Computed values

| crystal | space group | system | method | remark | a_iso(²⁷Al) [MHz] | ²⁷Al dipolar hyperfine coupling b (A_∥ = a_iso + 2b) [MHz] |
|---|---|---|---|---|---|---|
| aluminum nitride (AlN) | - | Sc-vacancy pair (ScAl–VAl), charge 0, spin 3/2, about Cs symmetry, nucleus: Al with 4 N at 1.88 to 1.89 Å, 1.89 Å from the atom with the most spin, mean of 2 alike | HSE06 | the isotropic part lacks core polarization | -7.60 | 0.49 |
| alpha-Al2O3 | R-3c | Os on Al's site, charge -2, spin 1/2, about C1 symmetry, nucleus: Al with 6 O at 1.74 to 2.05 Å, 3.53 Å from the atom with the most spin | HSE06 | this charge is never the stable one; the isotropic part lacks core polarization | 6.41 | 0.84 |